Simulation summary

optPBE-vdW gives PtSSe (No. 12) a mean atomic volume of 22.5 Å3/atom.
PBEsol predicts that Li<sub>3</sub>Ga (No. 225) (at 3 GPa) has a density of states within about 0.2 eV of the Fermi energy of 0.371 states/eV per atom and an average band velocity magnitude at E<sub>F</sub> of 8.430 10⁵ m/s.